Computed values

Q: What does r2SCAN give for HfTiFeRu (P4mm)?
A: The ρλ product along the least favorable axis is 29.2 ×10⁻¹⁶ Ω m².

Task: estimate the HSE06 result for Cl4 Cs1 H1 Tl2 (#42).
Answer: calculated Eg (direct) 2.88 eV, calculated band gap with SOC 2.46 eV and calculated minimum direct band gap with spin-orbit coupling 2.61 eV

Task: estimate the r2SCAN+rVV10 shifted to the HSE06 gap result for C7H6CdN4S2 (P21/c).
Answer: direct optical absorption onset E_onset at 1 μm⁻¹ 3.71 eV, calculated absorption onset relative to the band gap 0.04 eV, direct optical absorption onset E_onset at 10 μm⁻¹ 3.98 eV, α_dir(589 nm) 0.00 per μm and ideal PCE at 0.5 μm absorber thickness (direct transitions only) 0.5 %

Q: What does r2SCAN give for CaCuSn2 (P21/m)?
A: The ωp is 4.86 eV, the RMS Fermi velocity is 9.03 ×10⁵ m/s, the bulk resistivity × electron mean free path is 19.5 ×10⁻¹⁶ Ω m², the lowest plasma frequency ωp is 2.49 eV, the largest principal value of ωp is 5.74 eV and the resistivity × MFP along the best axis is 14.0 ×10⁻¹⁶ Ω m².

Q: What does r2SCAN+rVV10 shifted to the HSE06 gap give for Br4 Cl2 In2 Nb1 (#12)?
A: The calculated absorption onset relative to the band gap is 0.33 eV, the direct optical absorption onset E_onset at 10 μm⁻¹ is 3.64 eV, the α_dir(589 nm) is 1.3 per μm and the ideal PCE at 0.5 μm absorber thickness (direct transitions only) is 12.9 %.

Task: estimate the r2SCAN + spin-orbit coupling result for Sr3CaRu2O9 (P21/c).
Answer: anisotropy constant K 0.32 MJ/m³ and MAE 0.19 meV per magnetic atom

Task: estimate the r2SCAN result for Nb1 Sn2 (#70).
Answer: C_abs/V of a small sphere in water (400–700 nm) 11 μm²/μm³ and C_abs/V of a small sphere in water (700–1350 nm) 5.7 μm²/μm³

Q: What does r2SCAN+U give for Sr3Fe2ScO9 (P-3m1)?
A: The E_f is -2.56 eV per atom.

Task: estimate the r2SCAN+rVV10 result for C26H28N6O4S2 (#2).
Answer: E_f -0.14 eV per atom

Task: estimate the r2SCAN+rVV10 result for Br6 Rb3 Zn1 (#36).
Answer: ωp 2.03 eV, RMS Fermi velocity 10.5 ×10⁵ m/s, bulk resistivity × electron mean free path 125 ×10⁻¹⁶ Ω m², lowest plasma frequency ωp 0.00 eV, largest principal value of ωp 3.52 eV and resistivity × MFP along the best axis 41.6 ×10⁻¹⁶ Ω m²

Q: What does r2SCAN+U give for Bi1 Fe1 O6 Sr2 (#87)?
A: The effective mass of electrons is 0.55 m₀.

Q: What does r2SCAN shifted to the HSE06 gap give for C1 Eu2 O7 Si1 (#2)?
A: The static index of refraction (electronic only) is 1.91, the ion-clamped dielectric constant is 3.63, the real part of the complex refractive index at 589 nm is 2.01, the zero-frequency electronic birefringence Δn(0) is 0.169, the optical anisotropy Δn (589 nm) is 0.239 and the Abbe number is 7.9.